Simulation summary

crystal & symmetry & theory & remark & result \\
\hline
Ta-Pd-Pt compound TaPd$_2$Pt$_8$ & C2/m & r²SCAN & - & mean atoms-in-molecules (AIM) charge on Ta 1.92 e; mean atoms-in-molecules (AIM) charge on Pd 0.10 e; mean atoms-in-molecules (AIM) charge on Pt -0.26 e \\
cesium thulium sulfide (CsTmS$_2$) & P6$_3$/mmc & r²SCAN+rVV10 shifted to the HSE06 gap & - & ordinary-ray index of refraction at a wavelength of 589 nm 2.28; refractive index for 589 nm light polarised parallel to the c-axis 2.23 \\
copper gallium tin sulfide (CuGaSnS$_4$) & I-4 & r²SCAN & - & C$_{11}$ 64.2 GPa; C$_{12}$ 30.0 GPa; C$_{13}$ 36.9 GPa; C$_{33}$ 71.0 GPa; C$_{44}$ 37.0 GPa; C$_{66}$ 34.5 GPa \\
CuAs2Se & P3m1 & r²SCAN+rVV10 & - & C$_{11}$ 104 GPa; C$_{12}$ 37.4 GPa; C$_{13}$ 32.1 GPa; C$_{33}$ 71.9 GPa; C$_{44}$ 22.6 GPa; C$_{14}$ -8.7 GPa \\
potassium platinum telluride (KPt$_2$Te$_3$) & R-3m & r²SCAN+rVV10 & - & theoretical E$_g$^dir (with SOC) 0.38 eV \\
C$_{13}$H$_{16}$ClN$_5$O$_3$PtS & P-1 & r²SCAN+rVV10 & - & number of electrons in occupied 2p states per N atom 3.3; nitrogen 2p band centre (filled states only, valence band top at zero) -6.47 eV; number of electrons in occupied 1s states per H atom 0.6; hydrogen 1s band centre (filled states only, valence band top at zero) -6.26 eV; number of electrons in occupied 3p states per S atom 3.8; sulfur 3p band centre (filled states only, valence band top at zero) -4.10 eV \\
Ti-Pd-Zn compound Ti$_5$PdZn$_4$ & Pmmm & r²SCAN & - & C$_{11}$ 206 GPa; C$_{12}$ 101 GPa; C$_{13}$ 58.4 GPa; C$_{22}$ 167 GPa; C$_{23}$ 109 GPa; C$_{33}$ 197 GPa \\
Ti5Al & P-62m & r²SCAN & - & real part of the dielectric function at 633 nm -2.6; absorptive part ε$_2$ of the complex permittivity for 633 nm light 23 \\
Nb-V-Al compound NbVAl & Imma & r²SCAN & - & mean Nb Bader volume 18.0 Å3; mean V Bader volume 14.6 Å3; mean Al Bader volume 14.4 Å3 \\
Ca$_2$ZrTiSi$_2$O$_{10}$ & P-1 & r²SCAN & - & magnitude of C$_Q$(Zr) 40.8 MHz; highest zero-field quadrupole resonance frequency of the Zr nuclei 12.0 MHz; V$_{zz}$(Ti) -11.7 ×10²¹ V/m²; asymmetry parameter of the electric field gradient at Ti 0.13; magnitude of C$_Q$(Ti) 70.1 MHz; highest zero-field quadrupole resonance frequency of the Ti nuclei 15.0 MHz \\
C32H40N2O4 & P1 & HSE06 & - & theoretical bandgap 3.85 eV \\
KLaP$_2$S$_6$ & P2$_1$/c & r²SCAN & - & mean K Bader volume 21.6 Å3; mean La Bader volume 21.1 Å3; mean P Bader volume 10.7 Å3; mean S Bader volume 30.6 Å3 \\
Ti2Co2Zn & P4/mbm & r²SCAN & - & DOS(E$_F$) 0.86 per eV per atom \\
calcium palladium phosphide (CaPd$_4$P$_2$) & Cmmm & r²SCAN & - & unscreened plasma frequency 3.61 eV; √⟨v_F²⟩ 4.75 ×10⁵ m/s; ρ$_{0λ}$ product 20.3 ×10⁻¹⁶ Ω m²; minimum plasma energy ħω_p 3.23 eV; ω$_p$,max 3.94 eV; ρ$_{0λ}$ along the best axis 18.0 ×10⁻¹⁶ Ω m² \\
copper chromium tantalum sulfide (Cu$_2$Cr$_3$TaS$_8$) & Pmma & r²SCAN & - & V/N 17.5 A^3/atom \\
La-Mg-Pd-In compound LaMgPd$_4$In$_2$ & R-3m & r²SCAN & - & bulk modulus 96 GPa \\
monoclinic UTm₂Na₂S₆ & C2/m, No. 12 & r²SCAN & - & mean Na Bader volume 9.6 Å3; mean Tm Bader volume 14.4 Å3; mean U Bader volume 19.5 Å3; mean S Bader volume 33.3 Å3 \\
RbPt2Te3 & R-3m & r²SCAN+rVV10 & - & E(VB) − E(VB−1) 0.31 eV \\
Ag2CuTaS4 & Pmn21 & r²SCAN & - & E$_g$ (r2SCAN, no SOC) 1.47 eV \\
Pd(O$_2$)F$_2$ & P-1 & r²SCAN+rVV10 & - & B/G 1.88; longitudinal sound velocity v$_L$ 3.71 km s⁻¹; S-wave velocity V$_S$ 2.07 km s⁻¹; Debye velocity 2.30 km s⁻¹; Debye temperature 297 K; minimum lattice thermal conductivity 0.82 W/m-K \\
sodium europium niobium phosphide (Na$_5$EuNbP$_4$) & Cc & r²SCAN & - & energy offset ΔE to the next same-spin valence band 0.00 eV; energy separation between the spin-up and spin-down valence-band maxima 1.13 eV \\
Gd-Mg-Pt compound GdMgPt & P-62m & r²SCAN & - & mean Gd Bader volume 18.8 Å3; mean Mg Bader volume 7.2 Å3; mean Pt Bader volume 38.8 Å3 \\
Y$_2$Fe$_2$CP$_2$ & C2/m & r²SCAN & metallic, and in good metals electrons carry most of the heat & B/G 1.42; longitudinal sound velocity v$_L$ 5.80 km s⁻¹; S-wave velocity V$_S$ 3.49 km s⁻¹; Debye velocity 3.86 km s⁻¹; Debye temperature 463 K; minimum lattice thermal conductivity 1.2 W/m-K \\
Y-Ti-Ir-Ga compound Y$_2$TiIr$_4$Ga$_3$ & P-4m2 & r²SCAN & - & reflection dip wavelength λ$_{dip}$ 630 nm; minimum reflectance of the dip 48 % \\
barium gold germanide (BaAuGe) & P-6m2 & r²SCAN & - & ħω_p (intraband, unscreened) 4.11 eV; minimum unscreened plasma energy over polarizations 1.70 eV; lowest bulk plasmon energy 2.91 eV; photon-energy span of the clear window above the plasmon 0.00 eV; plasmonic quality factor −ε$_1$/ε$_2$ at 633 nm 0.27; α$_s$ (opaque sample) 49 % \\
Rh2VIn & P4/mmm & r²SCAN & - & mean Rh Bader volume 17.6 Å3; mean V Bader volume 9.5 Å3; mean In Bader volume 15.4 Å3 \\
ZnVF6 & C2/m & r²SCAN+U & - & Curie temperature 2.1 K; T$_{MF}$ 2.8 K; Θ$_{CW}$ 2.8 K; energy width of the spin-wave spectrum 2.5 meV; magnon stiffness constant D 5.9 meV Å²; exchange stiffness 0.02 pJ/m \\
cadmium plutonium fluoride (CdPuF$_5$) & C2/c & r²SCAN+U & - & saturation magnetization 0.46 T \\
C$_8$H$_{18}$N$_2$O$_4$ & P-1 & r²SCAN+rVV10 & - & energy above the convex hull 93 meV per atom; cohesion energy 4.34 eV atom⁻¹; theoretical density 1.40 g/cm3 \\
bismuth cobalt oxide (BiCo$_4$O$_8$) & C2/m & r²SCAN+U & - & C$_{44}$ 38.1 GPa; C$_{55}$ 49.5 GPa; C$_{66}$ 104 GPa; C$_{15}$ 16.8 GPa; C$_{25}$ -18.1 GPa; C$_{35}$ 0.6 GPa \\
C4H10N16O8 & P-1 & r²SCAN+rVV10 & - & theoretical bandgap 2.29 eV \\
Mg2ZnGa & P4/mmm & r²SCAN & - & mean atoms-in-molecules (AIM) charge on Mg 1.52 e; mean atoms-in-molecules (AIM) charge on Zn -1.35 e; mean atoms-in-molecules (AIM) charge on Ga -1.68 e \\